Within PBEsol, BaSrNH (Cm) (+2% biaxial strain in the (010) plane, other dimensions held) is found to have an energy relative to the unstrained cell of 3.899 meV/atom and a mean in-plane stress, positive in tension of 1.601 GPa.
Within r2SCAN+SOC, Ta3VCo2 (Fmm2) (+1% uniaxial strain along [001]) is found to have a theoretical band gap of 0.00 eV.
ZrSn2PtSe8 (P2/m) was studied in r2SCAN+rVV10 (remark: doubtful: it includes the strain energy of another functional's geometry), where its formation energy equals -0.68 eV/atom.
ReMo3SSe7 (Pm) was studied in TM, where its density of states within about 0.4 eV of the Fermi level equals 0.241 states/eV per atom.
V₆Ni₃Pt (Amm2) (at a pressure of 12 GPa) was studied in r2SCAN, where its lattice constant a equals 3.579 Å, its lattice constant c equals 19.06 Å, its density equals 9.438 g/cm³, its mean distance to the nearest neighbour equals 2.498 Å, its shortest distance from Pt to its first shell of neighbours equals 2.500 Å and its longest distance from Pt to its first shell of neighbours equals 2.642 Å.
Within PBEsol, KLaSn₂O₆ (P4/mmm) (under uniaxial strain of +2.4% in the [100] direction) is found to have an energy relative to the unstrained cell of 5.473 meV/atom and a uniaxial stress, positive in tension of 5.535 GPa.
Within PBEsol, SrMg₄O₅ (C2/m) is found to have a hole mass (harmonic mean over directions) of 0.905 m_e.
Co₂AuSn (P4/mmm) (+1% (100) biaxial strain) was studied in PET-OMat-S (machine-learned potential), where its energy relative to the unstrained cell equals 2.072 meV/atom and its mean in-plane stress, positive in tension equals 2.180 GPa.